First-principles data

DFT-r2SCAN predicts that tetragonal Ca1 Ga2 N4 Sn1(110) surface (space group I-42m) has a specific surface energy of 1.35 J m-2.

r2SCAN+rVV10 predicts that C4N4S3 (space group P21/m) has a net spin moment of 0.00 Bohr magnetons per atom.

DFT-r2SCAN predicts that Mg5P8 (space group C2/m) has a mean atomic volume of 18.3 Å³ per atom.

DFT-r2SCAN predicts that hexagonal C1 Zn1 Zr2 (space group P6_3/mmc) has a mean atomic volume of 17.1 Å³ per atom.

DFT-r2SCAN gives Hf4CoAg (space group P4/mmm) a ρ of 12.74 g/cm^3, a signed distance to the hull of all other phases (positive above) of 22 meV atom⁻¹, a cohesive energy of 5.68 eV atom⁻¹ and a DOS at the Fermi level of 0.54 per eV per atom.

DFT-r2SCAN gives alpha-silicon nitride a modulus of rigidity (G) of 145 GPa and an elastic modulus of 362 GPa. Experiment gives it a Young's modulus of 310 GPa (α, ceramic). Experiment gives Si3N4 (phase not stated) a shear modulus of 123 GPa (ceramic, hot-pressed).

DFT-r2SCAN gives tetragonal Al1 Co1 Fe4 (space group P4/mmm) a maximum local magnetic moment of 2.91 μB, a saturation magnetisation μ_0M_s of 1.97 T, a magnitude of the spin polarisation P at the Fermi energy of 47 % and an energetic preference for ferromagnetism over the lowest-lying alternative ordering of 5 meV per magnetic atom.

DFT-HSE06 gives orthorhombic potassium rhodanide a calculated minimum direct band gap of 5.35 eV.

derived from G0W0@HSE06 gives In3AlN4 (space group Cm) a G₀W₀ quasiparticle gap opening relative to HSE06 of 0.41 eV.

DFT-r2SCAN predicts that Ca5Al2Sb6 (space group Pbam) has a high-frequency dielectric constant ε_∞ (r2SCAN) of 11.85.

DFT-r2SCAN gives Ti6CN2 (space group P42/mnm) a modulus of rigidity (G) of 131 GPa and an elastic modulus of 326 GPa.

DFT-r2SCAN gives tetragonal Co4 Ge6 Sc1 (space group I-42m) a bulk elastic modulus of 148 GPa.